Calculated properties

Measurements on Pb2ScTaO6 (perovskite) find a refractive index of 2.489 (single crystal, at 590 nm, prism critical angle). Calculations on cubic double perovskite lead scandium tantalate with r2SCAN shifted to the HSE06 gap+SOC yield a refractive index at long wavelengths of 2.48, an electronic permittivity of 6.15, a refractive index at 589 nm of 2.61, a Abbe number of 15, an onset of direct absorption at 1 per μm of 3.24 eV and a computed onset above band gap of 0.00 eV.

Calculations on SbS₂ (space group P2₁) with r2SCAN+rVV10 shifted to the HSE06 gap yield a refractive index at long wavelengths of 3.16, an electronic permittivity of 9.98, a refractive index at 589 nm of 3.82, a birefringence at long wavelengths of 0.268, a birefringence at 589 nm of 0.674 and an onset of direct absorption at 1 per μm of 1.84 eV.

With r2SCAN shifted to the HSE06 gap, we obtain for CuNb3O8 (space group P21/c) a refractive index at long wavelengths of 2.68, an electronic permittivity of 7.20, a refractive index at 589 nm of 3.11, a birefringence at long wavelengths of 0.236, a birefringence at 589 nm of 0.298 and an onset of direct absorption at 1 per μm of 1.86 eV.

With r2SCAN shifted to the HSE06 gap, we obtain for Ca5P8 (space group C2/m) a refractive index at long wavelengths of 2.87, an electronic permittivity of 8.24, a refractive index at 589 nm of 3.35, a birefringence at long wavelengths of 0.133, a birefringence at 589 nm of 0.201 and an onset of direct absorption at 1 per μm of 2.23 eV.

With r2SCAN+rVV10 shifted to the HSE06 gap, we obtain for SiCl₂ (silicon dichloride) (space group C2/c) a refractive index at long wavelengths of 1.78, an electronic permittivity of 3.15, a refractive index at 589 nm of 1.81, a birefringence at long wavelengths of 0.029, a birefringence at 589 nm of 0.023 and a Abbe number of 28.

Calculations on SrAg₂O₂ (strontium silver oxide) (space group I4₁/amd) with r2SCAN shifted to the HSE06 gap yield a refractive index at long wavelengths of 2.26, an electronic permittivity of 5.11, a refractive index at 589 nm of 2.39, a birefringence at long wavelengths of 0.036, a birefringence at 589 nm of 0.076 and an onset of direct absorption at 1 per μm of 3.23 eV.

Calculations on Li₃InBr₆ (lithium indium bromide) (space group C2/c) with r2SCAN+rVV10 shifted to the HSE06 gap yield a refractive index at long wavelengths of 1.91, an electronic permittivity of 3.65, a refractive index at 589 nm of 1.96, a birefringence at long wavelengths of 0.015, a birefringence at 589 nm of 0.018 and a Abbe number of 25.

Calculations on TlPuO₃(SeO₃) (space group P1) with r2SCAN shifted to the HSE06 gap yield a refractive index at long wavelengths of 2.07, an electronic permittivity of 4.27, a refractive index at 589 nm of 2.23, a birefringence at long wavelengths of 0.359, a birefringence at 589 nm of 0.539 and an onset of direct absorption at 1 per μm of 2.53 eV.

Calculations on Cu₂MnCl₆ (copper manganese chloride) (space group P2₁/c) with r2SCAN+U shifted to the HSE06 gap yield a refractive index at long wavelengths of 2.19, an electronic permittivity of 4.79, a refractive index at 589 nm of 2.00, a birefringence at long wavelengths of 0.469, a birefringence at 589 nm of 0.789 and an onset of direct absorption at 1 per μm of 1.63 eV.

Calculations on CuMg₄O₅ (copper magnesium oxide) (space group C2/m) with r2SCAN shifted to the HSE06 gap yield a refractive index at long wavelengths of 1.85, an electronic permittivity of 3.43, a refractive index at 589 nm of 1.91, a birefringence at long wavelengths of 0.330, a birefringence at 589 nm of 0.433 and a Abbe number of 17.

Calculations on AlVWO₆ (aluminum vanadium tungsten oxide) (space group P3̄1c) with r2SCAN+U shifted to the HSE06 gap yield a refractive index at long wavelengths of 2.25, an electronic permittivity of 5.06, a refractive index at 589 nm of 2.35, a birefringence at long wavelengths of 0.061, a birefringence at 589 nm of 0.060 and an onset of direct absorption at 1 per μm of 2.80 eV.

With r2SCAN+U+rVV10 shifted to the HSE06 gap, we obtain for CsIn₂TiCl₆ (cesium indium titanium chloride) (space group C2/m) a refractive index at long wavelengths of 1.89, an electronic permittivity of 3.57, a refractive index at 589 nm of 1.95, a birefringence at long wavelengths of 0.039, a birefringence at 589 nm of 0.049 and an onset of direct absorption at 1 per μm of 3.43 eV.

With r2SCAN shifted to the HSE06 gap, we obtain for KPF₆ (potassium hexafluorophosphate) (space group Fm3̄m) a refractive index at long wavelengths of 1.27, an electronic permittivity of 1.61, a refractive index at 589 nm of 1.27, a Abbe number of 140, an onset of direct absorption at 1 per μm of 10.60 eV and a computed onset above band gap of 1.08 eV.

With r2SCAN shifted to the HSE06 gap, we obtain for NaY3F10 (space group Fm-3m) a refractive index at long wavelengths of 1.49, an electronic permittivity of 2.22, a refractive index at 589 nm of 1.50, a Abbe number of 97, an onset of direct absorption at 1 per μm of 9.03 eV and a computed onset above band gap of 0.33 eV.

With r2SCAN+rVV10 shifted to the HSE06 gap, we obtain for NdBrF₂ (space group R3̄m) a refractive index at long wavelengths of 1.81, an electronic permittivity of 3.27, a refractive index at 589 nm of 1.84, a birefringence at long wavelengths of 0.011, a birefringence at 589 nm of 0.012 and a Abbe number of 41.

Calculations on CsCl₃ (cesium chloride) (space group Pnma) with r2SCAN+rVV10 shifted to the HSE06 gap yield a refractive index at long wavelengths of 1.89, an electronic permittivity of 3.57, a refractive index at 589 nm of 1.97, a birefringence at long wavelengths of 0.456, a birefringence at 589 nm of 0.555 and a Abbe number of 14.

Calculations on ordered Ba₀.₅Sr₀.₅ZrO₃ (space group Cmmm) with r2SCAN shifted to the HSE06 gap yield a refractive index at long wavelengths of 2.01, an electronic permittivity of 4.03, a refractive index at 589 nm of 2.05, a birefringence at long wavelengths of 0.008, a birefringence at 589 nm of 0.009 and a Abbe number of 37.

Calculations on CaGaF5 (space group C2/c) with r2SCAN shifted to the HSE06 gap yield a refractive index at long wavelengths of 1.41, an electronic permittivity of 2.00, a refractive index at 589 nm of 1.42, a birefringence at long wavelengths of 0.007, a birefringence at 589 nm of 0.007 and a Abbe number of 100.

With r2SCAN shifted to the HSE06 gap, we obtain for Na₂BePH (space group P2₁/m) a refractive index at long wavelengths of 2.32, an electronic permittivity of 5.40, a refractive index at 589 nm of 2.65, a birefringence at long wavelengths of 0.312, a birefringence at 589 nm of 0.584 and an onset of direct absorption at 1 per μm of 2.66 eV.

Calculations on RbAgCdSe₂ (rubidium silver cadmium selenide) (space group Cmme) with r2SCAN+rVV10 shifted to the HSE06 gap yield a refractive index at long wavelengths of 2.33, an electronic permittivity of 5.43, a refractive index at 589 nm of 2.49, a birefringence at long wavelengths of 0.068, a birefringence at 589 nm of 0.113 and an onset of direct absorption at 1 per μm of 2.98 eV.

With r2SCAN shifted to the HSE06 gap, we obtain for CsTeF₅ (cesium pentafluorotellurate(IV)) (space group Pnma) a refractive index at long wavelengths of 1.53, an electronic permittivity of 2.35, a refractive index at 589 nm of 1.55, a birefringence at long wavelengths of 0.072, a birefringence at 589 nm of 0.076 and a Abbe number of 51.

With r2SCAN+rVV10 shifted to the HSE06 gap, we obtain for Rb₂KScBr₆ (rubidium potassium scandium bromide) (space group P2₁/c) a refractive index at long wavelengths of 1.73, an electronic permittivity of 2.99, a refractive index at 589 nm of 1.77, a birefringence at long wavelengths of 0.005, a birefringence at 589 nm of 0.006 and a Abbe number of 28.

With r2SCAN+rVV10 shifted to the HSE06 gap, we obtain for PaPuCl₅ (protactinium plutonium chloride) (space group P2₁/m) a refractive index at long wavelengths of 2.93, an electronic permittivity of 8.60, a refractive index at 589 nm of 1.91, a birefringence at long wavelengths of 1.224, a birefringence at 589 nm of 0.321 and an onset of direct absorption at 1 per μm of 0.68 eV.

With r2SCAN+rVV10 shifted to the HSE06 gap, we obtain for Ra3PbS4 (space group Pmmm) a refractive index at long wavelengths of 2.38, an electronic permittivity of 5.68, a refractive index at 589 nm of 2.59, a birefringence at long wavelengths of 0.098, a birefringence at 589 nm of 0.232 and an onset of direct absorption at 1 per μm of 2.76 eV.